ZnSnN2 (R3m), (11-20) facet, film thickness 3.4 Å / LDA / surface energy: 1.42 J/m²
Li2O (Fm-3m), (311) facet, film thickness 12.6 Å / PBEsol+D3 (remark: doubtful: it includes the strain energy of another functional's geometry) / surface energy: 1.94 J/m²
α-LiGaO2, (11-20) facet, film thickness 4.4 Å / SevenNet-0 (machine-learned potential) / surface energy: 1.46 J/m²
fluorite-type CoSi2 (Fm-3m), (111) facet, film thickness 12.3 Å / PBE (remark: doubtful: it includes the strain energy of another functional's geometry) / surface energy: 1.51 J/m²
HfTiS4 (Pc), (010) surface, 12.4 Å film / revPBE (remark: doubtful: it includes the strain energy of another functional's geometry) / surface energy: 0.61 J/m²
BeO (P4_2/mnm), (001) facet, film thickness 12.1 Å / RPBE+D3 (remark: doubtful: it includes the strain energy of another functional's geometry) / surface energy: 2.48 J/m²
wurtzite BN, (10-10) facet, film thickness 11.1 Å / PET-OMat-S (machine-learned potential) / surface energy: 2.05 J/m²
GeSi2N4 (P2_1/m), (010) facet, film thickness 4.4 Å / PBE+D3(BJ) (remark: doubtful: it includes the strain energy of another functional's geometry) / surface energy: 2.83 J/m²
PtAs (P63/mmc), (11-20) surface, 7.8 Å film / PBEsol / surface energy: 0.65 J/m²
Ga2AlAsSb2 (P3m1), (11-20) facet, film thickness 8.5 Å / r2SCAN / surface energy: 0.56 J/m²
Ga3NPAs (P3m1), (11-20) facet, film thickness 7.5 Å / SevenNet-l3i5 (machine-learned potential) / surface energy: 0.31 J/m²
HgCdSTe (P3m1), (11-20) facet, film thickness 8.7 Å / WC (remark: doubtful: it includes the strain energy of another functional's geometry) / surface energy: 0.20 J/m²
hcp Ru (P63/mmc), (10-10) surface, 14.0 Å film / PW91 (remark: doubtful: it includes the strain energy of another functional's geometry) / surface energy: 2.88 J/m²
t-Te, (0001) facet, film thickness 9.9 Å / PBEsol (remark: doubtful: it includes the strain energy of another functional's geometry) / surface energy: 0.35 J/m²
FeGa3 (P4_2/mnm), (001) facet, film thickness 16.5 Å / PET-OMat-S (machine-learned potential) / surface energy: 1.51 J/m²
γ-Fe, (001) facet, film thickness 7.0 Å / revPBE (remark: not the ground state) / surface energy: 1.65 J/m² [measured: Fe (γ, Fm-3m): mean surface energy = 2.1 J/m² (polycrystal)]
rock-salt TiC (Fm-3m), (110) facet, film thickness 12.3 Å / PBE / surface energy: 3.60 J/m² [measured: TiC (Fm-3m): mean surface energy = 1.19 J/m² (face)]
CoNi (R-3m), (11-20) facet, film thickness 7.3 Å / PBEsol / surface energy: 2.83 J/m²
RuRhAgAl (F-43m), (110) facet, film thickness 6.6 Å / r2SCAN (remark: doubtful: it includes the strain energy of another functional's geometry) / surface energy: 1.74 J/m²
PtNiSi2 (Pmn21), (100) surface, 7.0 Å film / PET-OMat-S (machine-learned potential) / surface energy: 1.49 J/m²
W2MoSi6 (C222), (001) facet, film thickness 13.3 Å / PBEsol (remark: doubtful: it includes the strain energy of another functional's geometry) / surface energy: 2.28 J/m²
CuPt-ordered InGaSb2 (R3m), (11-20) surface, 8.9 Å film / LDA / surface energy: 0.54 J/m²
IrNiSi2 (Pmn21), (100) surface, 5.2 Å film / PBE / surface energy: 1.91 J/m²
TiMoNi4 (C2/m), (110) facet, film thickness 10.1 Å / PBE (remark: doubtful: it includes the strain energy of another functional's geometry) / surface energy: 2.87 J/m²
MgSnCTe (R3m), (11-20) facet, film thickness 5.8 Å / PET-OMat-S (machine-learned potential) / surface energy: 0.14 J/m²
NiAl (R-3m), (10-10) facet, film thickness 5.5 Å / PBEsol / surface energy: 1.86 J/m²
IrRhPd2 (C2/m), (010) surface, 8.1 Å film / LDA (remark: doubtful: it includes the strain energy of another functional's geometry) / surface energy: 2.88 J/m²
Zn5S3SeTe (Imm2), (100) facet, film thickness 8.0 Å / PET-MAD-S 1.6+D3(BJ) (machine-learned potential) / surface energy: 0.58 J/m²
YSc2N3 (Immm), (010) surface, 4.7 Å film / PBE / surface energy: 0.99 J/m²
SnSiO4 (Cmmm), (010) facet, film thickness 6.4 Å / LAK (remark: doubtful: it includes the strain energy of another functional's geometry) / surface energy: 1.25 J/m²
SnGeO4 (P2_1/c), (010) facet, film thickness 9.4 Å / rigid-ion Morse (force field) / surface energy: 2.08 J/m²
β-tin Si (I4_1/amd), (110) facet, film thickness 6.8 Å / LDA (remark: doubtful: it includes the strain energy of another functional's geometry) / surface energy: 1.39 J/m² [measured: Si (Fd-3m): surface energy = 1.81 J/m² (single crystal, (110) face, double cantilever beam)]